We ran ωB97X-D3(BJ) on vapor-phase SiHCl insertion into a bond of MoCl5 producing Mo(SiHCl2)Cl4 (remark: an atom bridges the metal and another atom in the product) and found that its Mo Hirshfeld charge (product) is 0.51 e and its Si Hirshfeld charge (product) is 0.23 e.
We ran LAK on r²SCAN geometries on an In atom (bonded to 6 O; 2.70 Å from the defect) at interstitial H (charge -1; as a hydroxyl; nearest metals In at 2.7 Å, In at 2.7 Å, In at 2.7 Å, In at 2.8 Å and Ga at 3.1 Å) in non-crystalline In–Ga–Zn oxide with [In]:[Ga]:[Zn] = 3:1:1 (remark: such values missed their lab check, which had only other elements; a learned potential made the glass; metals trap two of the electrons, and in HSE06 such forms are almost never as stable as charge +1; includes a lasting rearrangement of the glass) and found that its indium-115 quadrupolar coupling C_Q is 136 MHz.
We ran HSE06 on C on Si's site next to F on C's site in 4H-SiC [P63mc] (4H polytype, charge +2, spin 1/2, on the hexagonal site of Si and the quasi-cubic site of C, about Cs symmetry, nucleus: Si with 4 C at 1.89 to 1.97 Å, 3.16 Å from the atom with the most spin) and found that its spin-up minus spin-down electron count in the atom's Voronoi cell is 0.036 electrons, its site-projected net spin of s character (PAW sphere) is 0.013 electrons, its net p-electron spin within the atom's projector augmented-wave sphere is 0.015 electrons and its d-orbital spin population in the atom's PAW sphere is 0.001 electrons.
When initially bare Rh(100), after adsorbing 10.5 Br per nm² (1.15 nm² cell) is calculated with RPBE//r²SCAN+rVV10 (remark: a rebuilt layer, which a real surface needn't reach; r2SCAN+rVV10 missed its lab check on level shifts; r2SCAN+rVV10's magnetism here may be an artefact), the WF is 5.96 eV and the Δφ vs. the unmodified surface is 1.04 eV.
When a vacancy–hydrogen defect pair (V(Be)–H(i)) in wurtzite BeO (charge 0, C1 symmetry, local vibrational mode: the only one, mainly a stretch of O-H) is calculated with r2SCAN (remark: a nearby empty level may soften the modes too much), the deuterium isotopic shift Δν in the harmonic approximation (D substituted for the defect H) is -915.2 1/cm, the harmonic frequency ratio r = ω(H)/ω(D) for deuterium substitution of the defect's hydrogen is 1.374 and the harmonic isotopic shift on replacing ¹⁶O with ¹⁸O at a site 0.99 Å from the defect's H is -10.7 1/cm.
We ran r²SCAN on HSE06 geometries on a fluorine–zirconium defect pair (F(O)–Zr(Y)) in cubic Y2O3 (charge -1, spin 1/2, on the Y site with 6 O at a mean 2.28 Å, about C1 symmetry, nucleus: Zr with 5 O at 2.07 to 2.44 Å, part of the defect, 3.94 Å from the atom with the most spin) (remark: not checked against measurements) and found that its e²qQ/h (⁹¹Zr) is -76.6 MHz.
We ran r²SCAN+rVV10 on a loss peak (mostly the Si-H stretch of SiH bonded to three Si) in the infrared difference spectrum (after less before, reacting groups only, field normal to the surface, 20 cm-1 line width) of the step SiHCl3(g) → SiHCl2* + Cl* (at two bonded surface atoms (bare Ge and bare Ge)) on otherwise H-covered Si(110) (1.3 nm² cell) (remark: the product may have lower forms) and found that its harmonic vibrational frequency is 2155 1/cm.
We ran HISS on an O vacancy plus F close to the interface between SiO2 and a polar face of GaN (1.4 Å into the amorphous SiO2 from interface 2, the N face, (000-1), of GaN against SiO2) (remark: one site in one model; shallow levels aren't counted; its depth differs with its charge) and found that its most stable defect charge state with the Fermi energy at the valence-band maximum of GaN is 1 e and its equilibrium charge state with E_F at the conduction band edge of GaN is -1 e.